DFT results

monoclinic Ga₂Se₃
functional: PBE
shortest interatomic distance d_min: 2.376 angstrom

strontium copper arsenide SrCu₄As₂ (space group R-3m), (10-10) surface, 4.9 Å slab
functional: LDA
electronic DOS in a window of about ±0.2 eV centered on the Fermi energy: 0.576 states/eV per atom

titanium tantalum carbide TiTaC₂ (space group R-3m), (10-10) surface, 5.4 Å slab
functional: PBEsol
workfunction: 4.25 eV

2H-AlP (10-10), 6.7 Å slab
functional: PBEsol
E_vac − E_CBM: 4.03 eV